Computed values

r2SCAN on HSE06 geometries run on 2H-aluminum nitride, Pt_Al defect, charge +2, spin 1/2, about Cs symmetry, nucleus: Al with 4 N at 1.86 to 1.95 Å, 3.23 Å from the atom with the most spin, mean of 2 alike (remark: the isotropic part lacks core polarization) finished: isotropic ²⁷Al hyperfine coupling a = 15.2 MHz, axial ²⁷Al hyperfine coupling b (A∥ = a + 2b) = 1.68 MHz
binary-encounter-Bethe (BEB) theory on Hartree-Fock orbitals with an ωB97M-V threshold run on gaseous Cr(OAc)3, name: tris(acetato)chromium (remark: not checked against measurements) finished: total electron-impact ionization cross section at 70 eV = 21.5 Å², total electron-impact ionization cross section at 100 eV = 22.2 Å², total electron-impact ionization cross section at 200 eV = 19.2 Å², total electron-impact ionization cross section at 500 eV = 12.1 Å², total electron-impact ionization cross section at 1000 eV = 7.55 Å²